Calculated properties

Within DFT-PBEsol, Cu3In2ScO6 in P-3m1 is found to have a mean electron mass of 0.50 m_e.
SnPb2Ge3 in I-4m2 was studied in WC, where its density of states within about 0.2 eV of the Fermi level equals 0.161 states/eV per atom.
CoNiGe2 in Pmc21 was studied in DFT-PBEsol, where its volume equals 13 Å³/atom.
Within DFT-PBE, β-MgPd3 in Pm-3m is found to have a volume of 16 Å³/atom.